Simulation summary

## Nb₃Ru, film, in (010) orientation,, about 9 Å thick ({110} on the underlying cubic axes), with Ta for the outermost Nb
DFT-r2SCAN results
electronic density of states near the Fermi level (within about 0.2 eV): 0.790 states/eV per atom

## NbTe₃ [Cmcm]
rev-vdW-DF2 results
electronic density of states near the Fermi level (within about 0.2 eV): 0.447 states/eV per atom

## SrMg4 [I4/m], (110) surface, 10.2 Å film
DFT-PBEsol results
electronic density of states near the Fermi level (within about 0.2 eV): 0.770 states/eV per atom

## STeW(110) slab [F4̄3m], 9.0 Å film
r2SCAN+D3(BJ) results
electronic density of states near the Fermi level (within about 0.2 eV): 0.381 states/eV per atom

## Mg3RhGa2 [Immm], (001) surface, 7.7 Å film
DFT-r2SCAN results
electronic density of states near the Fermi level (within about 0.2 eV): 0.504 states/eV per atom

## PdPtZr₆(100) slab [I4/mmm], 9.3 Å film
DFT-r2SCAN results
electronic density of states near the Fermi level (within about 0.2 eV): 0.904 states/eV per atom

## Mo₄Ta₅V [P4/mmm]
vdW-DF3-opt2 results
electronic density of states near the Fermi level (within about 0.2 eV): 0.886 states/eV per atom

## CoMoTaTi [F4̄3m]
DFT-PBEsol results
remark: doubtful
electronic density of states near the Fermi level (within about 0.2 eV): 0.546 states/eV per atom

## CdEuSn [P6₃mc]
v2-sregTM results
remark: doubtful
electronic density of states near the Fermi level (within about 0.2 eV): 1.754 states/eV per atom

## As₂Cu₄Y(100) slab [P4₂/mnm], 7.3 Å film
DFT-PBEsol results
electronic density of states near the Fermi level (within about 0.2 eV): 0.369 states/eV per atom

## Sb₂Sr(110) slab [P2₁/m], 9.5 Å film
DFT-PBEsol results
electronic density of states near the Fermi level (within about 0.2 eV): 0.498 states/eV per atom

## Ag₄Ti(100) slab [I4/m], 16.1 Å film
vdW-DF-cx results
electronic density of states near the Fermi level (within about 0.2 eV): 0.705 states/eV per atom

## Ge₂Ni₂Sc(100) slab [I4/mmm], 7.7 Å film
r2SCAN+rVV10 results
electronic density of states near the Fermi level (within about 0.2 eV): 0.704 states/eV per atom

## CuPd₂Ta(110) slab [P4/mmm], 10.0 Å film
DFT-HSE06 results
electronic density of states near the Fermi level (within about 0.2 eV): 0.443 states/eV per atom

## CrB-type GaSc(100) slab, 15.8 Å film
OFR2 results
electronic density of states near the Fermi level (within about 0.2 eV): 0.905 states/eV per atom

## BiSbSc₂(010) slab [Pbcm], 10.8 Å film
optB86b-vdW results
electronic density of states near the Fermi level (within about 0.2 eV): 0.221 states/eV per atom

## MgRuNiGa [F-43m], (110) surface, 10.5 Å film
DFT-PBEsol results
remark: doubtful
electronic density of states near the Fermi level (within about 0.2 eV): 0.684 states/eV per atom

## FeSc₆Se₂(101̄0) slab [P6̄2m], 12.7 Å film
DFT-HSE06 results
electronic density of states near the Fermi level (within about 0.2 eV): 0.501 states/eV per atom

## Hf₅NiRu₄ [P4/mmm]
r2SCAN+rVV10 results
electronic density of states near the Fermi level (within about 0.2 eV): 0.559 states/eV per atom

## InSn [P6̄m2]
DFT-PBEsol results
electronic density of states near the Fermi level (within about 0.2 eV): 0.487 states/eV per atom
mean Fermi velocity ⟨vF⟩: 12.55 10⁵ m/s

## IrPdSi₂(010) slab [P2₁/m], 8.8 Å film
DFT-HSE06 results
electronic density of states near the Fermi level (within about 0.2 eV): 0.325 states/eV per atom

## Ru2RhNi2Al5 [P4mm], (110) surface, 8.4 Å film
DFT-PBEsol results
electronic density of states near the Fermi level (within about 0.2 eV): 0.621 states/eV per atom

## SbSe₄Sn₂(100) slab [Fdd2], 3.5 Å film
DFT-HSE06 results
electronic density of states near the Fermi level (within about 0.2 eV): 0.228 states/eV per atom

## O₄SnV(110) slab [I4₁md], 9.2 Å film
DFT-PBEsol results
electronic density of states near the Fermi level (within about 0.2 eV): 0.310 states/eV per atom
spin polarisation in the vicinity of the Fermi level: 59.67 %
maximum local spin moment: 0.802 μ_B